Simulation summary

Compound	Space group	Case	Method	Remark	²⁹Si isotropic hyperfine coupling constant [MHz]	Axial component b of the ²⁹Si hyperfine tensor (A∥ = a + 2b) [MHz]
4H-silicon carbide	-	P_C-Sc_Si associate, 4H polytype, charge +1, spin 1/2, on the quasi-cubic site of C and the quasi-cubic site of Si, about Cs symmetry, nucleus: Si with 4 C at 1.84 to 1.94 Å, 1.91 Å from the atom with the most spin	r2SCAN on HSE06 geometries	the isotropic part lacks core polarization	19.5	0.54
diamond cubic silicon	Fd-3m, cubic	Te_Si-F_i associate, charge 0, spin 1/2, about C3v symmetry, nucleus: Si with 1 F at 1.72 Å, 3 Si at 2.36 Å and 1 Te at 2.90 Å, 4.5 Å from the atom with the most spin	DD-PBE0 on HSE06 geometries	the cell is far too small for this state; sensitive to the k-mesh; rough, as it's sensitive to the k-mesh; the isotropic part lacks core polarization	-32.0	0.04
beta-silicon nitride	P6_3/m, hexagonal	Si_N-Si_N associate, charge -1, spin 1/2, on the N site with 3 Si at a mean 1.73 Å and the N site with 3 Si at a mean 1.73 Å, about C1 symmetry, nucleus: Si with 4 N at 1.72 to 1.80 Å, 2.7 Å from the atom with the most spin	PBEsol on HSE06 geometries	this charge is never the stable one; the isotropic part lacks core polarization	-5.62	-10.6
HfSiO4	I41/amd	Ti on Hf's site next to interstitial H, charge 0, spin 1/2, about C1 symmetry, nucleus: Si with 4 O at 1.60 to 1.69 Å, 3.86 Å from the atom with the most spin	DD-PBE0 on HSE06 geometries	the isotropic part lacks core polarization	-1.42	-0.34